DFT results

Crystal, System, Method, Remark, Result
reaction Al(CH3)2Cl* → Al(CH3)Cl* + CH3* on Al-terminated θ-CuAl2(001) precovered with 2.2 Me-amd per nm², "1.83 nm² cell, Me-amd: N,N'-dimethylacetamidinate", rev-vdW-DF2, "the layer has a lower arrangement that the search missed; the barrier may be too high, as the path starts above the reactants' lowest state; counts from the reactant's rearranged layer; the top may be too high, as its layer is in a higher form than the reactant's", "d_TS(Al-C), breaking bond 2.66 Å; magnitude of the imaginary vibrational wavenumber at the saddle point, slab kept rigid 95 cm⁻¹; net QTAIM charge on the adsorbate in the transition state -0.67 e; ΔZPE‡ (forward) -0.02 eV"
reaction Al(CH3CH(CH2)CH3)(Cp)* → Al(CH3CH(CH2)CH3)* + (Cp)* on Al/Cu-terminated η2-CuAl(001) (axes b < c < a), -, rev-vdW-DF2, -, "d_TS(Al-C), breaking bond 3.11 Å; magnitude of the imaginary vibrational wavenumber at the saddle point, slab kept rigid 31 cm⁻¹; ΔZPE‡ (forward) -0.04 eV"